{"compound": "TiSnS2Te2", "space_group": "P3m1", "system": "on the lattice of ZrSnS2Te2", "method": "r²SCAN+D3(BJ)", "lowest optical-branch frequency at the BZ center (negative for an imaginary mode) [cm^-1]": 18.75}
{"compound": "ScCoSi", "space_group": "P4/nmm", "method": "DFT-r2SCAN", "lowest optical-branch frequency at the BZ center (negative for an imaginary mode) [cm^-1]": 178.6}
{"compound": "BaSc2Zn2", "space_group": "Cmmm", "method": "DFT-PBEsol", "lowest optical-branch frequency at the BZ center (negative for an imaginary mode) [cm^-1]": -40.69}
{"compound": "YSc3Ag4", "space_group": "P4/mmm", "method": "DFT-PBEsol", "lowest optical-branch frequency at the BZ center (negative for an imaginary mode) [cm^-1]": 20.77}
{"compound": "ZrSnPt3Se10", "space_group": "P3m1", "method": "r²SCAN+D3(BJ)", "lowest optical-branch frequency at the BZ center (negative for an imaginary mode) [cm^-1]": 16.39}
{"compound": "KLiCdS2", "space_group": "P3m1", "method": "PET-MAD-S 1.6 (machine-learned potential)", "lowest optical-branch frequency at the BZ center (negative for an imaginary mode) [cm^-1]": 80.91, "average lattice thermal conductivity at 300 K [W/(m·K)]": 2.139, "κ_lat ⊥ c at 300 K [W/(m·K)]": 2.462, "lattice thermal conductivity parallel to c (300 K) [W/(m·K)]": 1.495, "orientation-averaged phonon thermal conductivity at 300 K for isotopically pure material [W/(m·K)]": 2.154}
{"compound": "MgZr4Ag", "space_group": "P4/mmm", "method": "DFT-HSE06", "lowest optical-branch frequency at the BZ center (negative for an imaginary mode) [cm^-1]": 65.36}
{"compound": "In5GaSe3S3", "space_group": "P3m1", "system": "biaxially strained by +2.25% in the (0001) plane", "method": "r²SCAN+D3(BJ)", "lowest optical-branch frequency at the BZ center (negative for an imaginary mode) [cm^-1]": 16.55}
{"compound": "AuAs", "space_group": "Cmcm", "system": "constrained to the AuSb lattice", "method": "PET-OMAD-S (machine-learned potential)", "remark": "doubtful: it relaxed to a cell whose proportions differ from the given one's by over 8%", "lowest optical-branch frequency at the BZ center (negative for an imaginary mode) [cm^-1]": 35.18}
{"compound": "YScAlN3", "space_group": "P3m1", "system": "+0.8% uniaxial strain along [1-100]", "method": "DFT-r2SCAN", "lowest optical-branch frequency at the BZ center (negative for an imaginary mode) [cm^-1]": 144.0, "average lattice thermal conductivity at 300 K [W/(m·K)]": 6.201, "κ_lat ⊥ c at 300 K [W/(m·K)]": 6.247, "lattice thermal conductivity parallel to c (300 K) [W/(m·K)]": 6.109, "orientation-averaged phonon thermal conductivity at 300 K for isotopically pure material [W/(m·K)]": 6.202}
{"compound": "Ga6SbAs5", "space_group": "Cm", "method": "DFT-r2SCAN", "lowest optical-branch frequency at the BZ center (negative for an imaginary mode) [cm^-1]": 53.08}
{"compound": "Pb2BiNbO6", "space_group": "P4/mmm", "method": "DFT-PBEsol", "lowest optical-branch frequency at the BZ center (negative for an imaginary mode) [cm^-1]": -217.2}
{"compound": "Ca2AlNbO6", "space_group": "I4/m", "method": "DFT-r2SCAN", "lowest optical-branch frequency at the BZ center (negative for an imaginary mode) [cm^-1]": -99.26}
{"compound": "Pt2Mo-type VNi2", "space_group": "Immm", "system": "+1.6% biaxial strain in the (010) plane", "method": "MACE-MPA-0 (machine-learned potential)", "lowest optical-branch frequency at the BZ center (negative for an imaginary mode) [cm^-1]": 146.2}
{"compound": "In4N2PAs", "space_group": "Pm", "method": "DFT-PBEsol", "lowest optical-branch frequency at the BZ center (negative for an imaginary mode) [cm^-1]": 37.08}
{"compound": "AlB2P2As", "space_group": "I-4m2", "system": "biaxially strained by +1.5% in the (100) plane", "method": "DFT-r2SCAN", "lowest optical-branch frequency at the BZ center (negative for an imaginary mode) [cm^-1]": 162.5, "average lattice thermal conductivity at 300 K [W/(m·K)]": 111.6, "κ_lat ⊥ c at 300 K [W/(m·K)]": 133.0, "orientation-averaged phonon thermal conductivity at 300 K for isotopically pure material [W/(m·K)]": 113.9}
{"compound": "RbLi2As", "space_group": "Fm-3m", "method": "SevenNet-l3i5 (machine-learned potential)", "lowest optical-branch frequency at the BZ center (negative for an imaginary mode) [cm^-1]": 59.12}
{"compound": "MgCdHg3S5", "space_group": "R3m", "system": "biaxially strained by -1.5% in the (10-10) plane", "method": "PET-MAD-S 1.6 (machine-learned potential)", "lowest optical-branch frequency at the BZ center (negative for an imaginary mode) [cm^-1]": 16.83}
{"compound": "orthorhombic CuGeO3", "space_group": "Pmma", "method": "HSE06+D3(BJ)", "remark": "not the ground state", "lowest optical-branch frequency at the BZ center (negative for an imaginary mode) [cm^-1]": 55.07}
{"compound": "XA-type Fe2CoSi", "system": "biaxially strained by +0.75% in the (001) plane", "method": "HISS", "remark": "doubtful: the run may have ended in a false, metastable or unconverged electronic or spin state", "lowest optical-branch frequency at the BZ center (negative for an imaginary mode) [cm^-1]": -541.6}
{"compound": "Ba2IrZnO6", "space_group": "Fm-3m", "system": "+2% biaxial strain in the (001) plane", "method": "PET-OMat-S (machine-learned potential)", "remark": "not the ground state", "lowest optical-branch frequency at the BZ center (negative for an imaginary mode) [cm^-1]": 63.66}
{"compound": "Fe8B3C", "space_group": "P422", "method": "SevenNet-l3i5 (machine-learned potential)", "lowest optical-branch frequency at the BZ center (negative for an imaginary mode) [cm^-1]": -281.7}
{"compound": "HfZrTiS6", "space_group": "Cm", "system": "uniaxial strain ∥ [010]: -1.2%", "method": "r²SCAN+D3(BJ)", "lowest optical-branch frequency at the BZ center (negative for an imaginary mode) [cm^-1]": 45.49}
{"compound": "Y4Se3SCl4", "space_group": "Fmm2", "system": "+2.25% shear strain between [100] and [001]", "method": "PET-MAD-S 1.6+D3(BJ) (machine-learned potential)", "lowest optical-branch frequency at the BZ center (negative for an imaginary mode) [cm^-1]": 61.96}
{"compound": "RbIO3", "space_group": "R3m", "method": "DFT-PBEsol", "lowest optical-branch frequency at the BZ center (negative for an imaginary mode) [cm^-1]": 78.56, "average high-frequency dielectric constant": 3.917, "n_avg (long-wavelength limit, mean over directions)": 1.979, "signed birefringence (nε − nω)": -0.154}
{"compound": "MnSnF6", "space_group": "R-3", "method": "PET-OMat-S (machine-learned potential)", "remark": "not the ground state", "lowest optical-branch frequency at the BZ center (negative for an imaginary mode) [cm^-1]": 76.23}
{"compound": "TmAgSe2", "space_group": "P-42_1m", "method": "MACE-MPA-0 (machine-learned potential)", "lowest optical-branch frequency at the BZ center (negative for an imaginary mode) [cm^-1]": 39.76}
{"compound": "RbCd4P2As", "space_group": "R-3m", "system": "biaxially strained by +1.5% in the (0001) plane", "method": "DFT-PBEsol", "lowest optical-branch frequency at the BZ center (negative for an imaginary mode) [cm^-1]": 33.98}
{"compound": "L12 PdCu3", "system": "pressure: 1.5 GPa", "method": "DFT (LDA)", "lowest optical-branch frequency at the BZ center (negative for an imaginary mode) [cm^-1]": 158.1}
{"compound": "SrMg2In", "space_group": "F-43m", "method": "DFT (LDA)", "lowest optical-branch frequency at the BZ center (negative for an imaginary mode) [cm^-1]": 118.9}
{"compound": "SnHfSi2O8", "space_group": "Cmmm", "method": "PET-OMat-S (machine-learned potential)", "lowest optical-branch frequency at the BZ center (negative for an imaginary mode) [cm^-1]": 84.52, "average lattice thermal conductivity at 300 K [W/(m·K)]": 11.13, "orientation-averaged phonon thermal conductivity at 300 K for isotopically pure material [W/(m·K)]": 11.30}
{"compound": "monoclinic CaGe2O5", "system": "uniaxial strain ∥ [010]: -3%", "method": "DFT-PBEsol", "lowest optical-branch frequency at the BZ center (negative for an imaginary mode) [cm^-1]": 81.94, "average high-frequency dielectric constant": 3.856, "n_avg (long-wavelength limit, mean over directions)": 1.964}